At the optB88-vdW//rev-vdW-DF2 level, AlH(CH3)2* → AlH(CH3)* + CH3* over IrAl(110) terminated by Al and Ir, PF3 precoverage 2.9 nm⁻² (lateral cell area: 1.02 nm²) (remark: the same calculation in rev-vdW-DF2 missed its lab check on clean surfaces' barriers; the layer rearranges into a higher form than its reference, and a lower one may exist) shows a transition-state energy referenced to the vapour-phase reactant of -2.17 eV.

At the rev-vdW-DF2 level, the reaction Ir(CH2CHCHCH2)(Cp)* → Ir(CH2CHCHCH2)* + (Cp)* on Ir(111) precovered with 1.9 (Cp) per nm² (1.61 nm² cell) (remark: this method missed its lab check on clean surfaces' barriers; the layer has a lower arrangement that the search missed; any barrier to entering the layer is left out; DFT didn't follow the whole path) shows a transition-state energy referenced to the vapour-phase reactant of 0.18 eV.